Simulation summary

Mg4TeS3 in Pm-3m was studied in r²SCAN, where its crystallographic density D_x equals 3.33 g/cm³, its decomposition energy (negative if stable) equals 143 meV/atom and its cohesive energy per atom equals 3.63 eV atom⁻¹.